First-principles data

We ran GGA-PBEsol on the (1-11) surface of ScTi5N4 [P-1] and found that its work function is 3.6 eV.
When RaNiC2 [P4/nmm] is calculated with r2SCAN+rVV10, the shear modulus is 22 GPa and the Young's modulus is 58 GPa.